CdBeZn2S4 (space group P3m1), on the lattice of MgBeZn2S4
functional: TM
computed smallest direct gap: 2.114 eV

HgBeS2 (space group P-4m2, tetragonal)
functional: PBEsol on HSE06 bands + SOC
remark: doubtful
basal-plane hole mobility at 300 K: 26.18 cm2/V·s
c-axis hole mobility at 300 K: 37.68 cm2/V·s
hole mobility parallel to the applied stress at 300 K: 37.68 cm2/V·s
average hole mobility perpendicular to the stress at 300 K: 26.18 cm2/V·s